{"formula": "PdCo2NiGe2", "sg": "P3m1", "case": "(11-20) facet, d_slab = 8.0 Å", "xc": "HSE", "magnetic moment [μB/atom]": 0.59}
{"formula": "dicobalt germanide", "sg": "Pnma", "case": "(100) facet, d_slab = 7.4 Å", "xc": "GGA-PBEsol", "magnetic moment [μB/atom]": 0.64}
{"formula": "cobalt", "sg": "P6/mmm", "case": "(0001) facet, d_slab = 6.4 Å", "xc": "r²SCAN", "magnetic moment [μB/atom]": 1.90}
{"formula": "Mn6Co5Ni", "sg": "Immm", "case": "(001) facet, d_slab = 12.0 Å", "xc": "GGA-PBEsol", "magnetic moment [μB/atom]": 2.05}
{"formula": "perovskite InCrO3", "xc": "HLE17", "remark": "not the ground state", "magnetic moment [μB/atom]": 0.60}
{"formula": "HfMnIr2", "sg": "Fm-3m", "case": "(110) facet, d_slab = 8.9 Å", "xc": "HSE", "magnetic moment [μB/atom]": 1.19}
{"formula": "BaYb2NiO5", "case": "film with its surfaces parallel to the (100) planes, thickness ~7 Å, Pt replacing the outermost Ni atoms", "xc": "MGGAC", "remark": "4f moments left out", "magnetic moment [μB/atom]": 0.11}
{"formula": "CoPtNi2", "sg": "P4mm", "case": "(110) facet, d_slab = 7.4 Å", "xc": "HSEsol", "magnetic moment [μB/atom]": 1.06}
{"formula": "MnBiS2Br", "sg": "C2/m", "case": "(100) facet, d_slab = 18.7 Å", "xc": "r2SCAN+rVV10", "remark": "not the ground state", "magnetic moment [μB/atom]": 1.00}
{"formula": "OsO2Cl2", "sg": "I4/mmm", "case": "2D sheet, number of layers: 3", "xc": "r2SCAN+D3(BJ)-ATM", "remark": "doubtful", "magnetic moment [μB/atom]": 0.23}
{"formula": "CoNiSi", "sg": "Pnma", "case": "(110) facet, d_slab = 5.9 Å", "xc": "vdW-DF-cx", "magnetic moment [μB/atom]": 0.31}
{"formula": "CrGaSe3", "sg": "P21/m", "xc": "BEEF-vdW", "magnetic moment [μB/atom]": 0.60}
{"formula": "CePdP", "sg": "P63/mmc", "case": "(11-20) facet, d_slab = 4.1 Å", "xc": "GGA-PBEsol", "magnetic moment [μB/atom]": 0.32}
{"formula": "Ba2SrIrO6", "sg": "C2/m", "xc": "PBEsol+SOC", "magnetic moment [μB/atom]": 0.22}
{"formula": "Ba2Sr2Ir2O9", "sg": "P-3m1", "xc": "r²SCAN", "magnetic moment [μB/atom]": 0.27}
{"formula": "Co3Ag", "sg": "P-6m2", "case": "(11-20) surface, 6.4 Å film", "xc": "WC", "magnetic moment [μB/atom]": 1.29}
{"formula": "Mn3P", "sg": "I-4", "xc": "GGA-PBEsol", "magnetic moment [μB/atom]": 0.21}
{"formula": "CoNi3Al3", "sg": "Imm2", "case": "(100) facet, d_slab = 6.6 Å", "xc": "GGA-PBEsol", "magnetic moment [μB/atom]": 0.19}
{"formula": "ScFeCo2Sb2", "sg": "Pmn21", "case": "(100) facet, d_slab = 8.3 Å", "xc": "GGA-PBEsol", "magnetic moment [μB/atom]": 0.47}
{"formula": "CaIrO4", "sg": "P21/c", "case": "(010) facet, d_slab = 7.7 Å", "xc": "HSE", "remark": "doubtful", "magnetic moment [μB/atom]": 0.16}
{"formula": "IrCo2Ni2Al5", "sg": "P4mm", "case": "(110) surface, 4.1 Å film", "xc": "optB86b-vdW+SOC", "magnetic moment [μB/atom]": 0.12}
{"formula": "gamma-manganese dioxide", "sg": "C2/m", "case": "(001) facet, d_slab = 10.5 Å", "xc": "HISS", "remark": "not the ground state", "magnetic moment [μB/atom]": 1.00}
{"formula": "BaDy2NiO5", "sg": "Immm", "case": "(100) surface, 7.5 Å film", "xc": "GGA-PBEsol", "remark": "doubtful", "magnetic moment [μB/atom]": 1.22}
{"formula": "Fe10Si", "case": "film with its surfaces parallel to the (100) planes, ~10 Å thick", "xc": "optB88-vdW", "magnetic moment [μB/atom]": 2.11}
{"formula": "PuIn", "sg": "P4/mmm", "case": "(110) facet, d_slab = 8.8 Å", "xc": "GGA-PBEsol", "magnetic moment [μB/atom]": 2.87}
{"formula": "Mo2CrPdN", "sg": "P4/mmm", "xc": "r²SCAN", "remark": "doubtful", "magnetic moment [μB/atom]": 0.25}
{"formula": "Ru3CoAl4", "sg": "I4/mmm", "case": "(100) facet, d_slab = 6.2 Å", "xc": "r²SCAN", "magnetic moment [μB/atom]": 0.21}
{"formula": "cotunnite-type manganese difluoride", "case": "(010) facet, d_slab = 10.5 Å", "xc": "N12", "remark": "not the ground state", "magnetic moment [μB/atom]": 1.67}
{"formula": "FeBiO4", "sg": "I41md", "case": "(110) surface, 4.8 Å film", "xc": "GGA-PBEsol", "magnetic moment [μB/atom]": 0.50}
{"formula": "NiCu", "sg": "I41/amd", "case": "(001) facet, d_slab = 12.2 Å", "xc": "GGA-PBEsol", "magnetic moment [μB/atom]": 0.14}
{"formula": "orthorhombic yttrium nickelate perovskite", "case": "(001) facet, d_slab = 7.7 Å", "xc": "LDA", "magnetic moment [μB/atom]": 0.18}
{"formula": "Co4Pd8Ni3Pt", "sg": "R3m", "xc": "SOGGA11", "magnetic moment [μB/atom]": 0.76}